Calculated properties

The initial uptake of MoOCl4 after the inhibitor aniline (100 Pa; a full layer wherever it stays) on bare TiN(100) vs. a-SiO2, σ(OH) = 4.1 nm⁻² (at 10 Pa precursor) was studied in transition-state theory on rev-vdW-DF2//r2SCAN+rVV10 (no better than guessing on published processes) (remark: this method missed its lab check on sticking probabilities; first steps on ideal surfaces, not a film's selectivity; one patch of a glass that a learned potential made; the limits are for a further step that takes 1 s or no time; the slab has a lower form; this approach missed its lab check on selectivity; uptake on TiN(100) is rough), where its lower limit of lg(r_TiN(100)/r_SiO2) at 250 °C equals -11.8, its lower limit of lg(r_TiN(100)/r_SiO2) at 400 °C equals -12.2, its lower limit of lg(r_TiN(100)/r_SiO2) at 550 °C equals -12.4, its upper-bound log10 uptake-rate ratio TiN(100)/SiO2 at 250 °C equals -5.1, its upper-bound log10 uptake-rate ratio TiN(100)/SiO2 at 400 °C equals -4.2 and its upper-bound log10 uptake-rate ratio TiN(100)/SiO2 at 550 °C equals -3.6.